Simulation summary

Sr3Ga2O6 in I4/mmm, neutral Ga vacancy by r2SCAN meta-GGA (remark: unsure) -> total magnetic moment change ΔM upon vacancy formation 0.00 Bohr magnetons
tetragonal ZnBeTe2 in I-42d, No. 122, neutral V_Te defect by r²SCAN+rVV10 -> total magnetic moment change ΔM upon vacancy formation 0.00 Bohr magnetons
orthorhombic Nd5Ni6In11 in Cmmm, No. 65, neutral V_Ni defect by r2SCAN meta-GGA (remark: 4f moments left out) -> total magnetic moment change ΔM upon vacancy formation 0.00 Bohr magnetons
cubic Zr3CdN in Pm-3m, No. 221, neutral V_N defect by r2SCAN meta-GGA -> total magnetic moment change ΔM upon vacancy formation 0.00 Bohr magnetons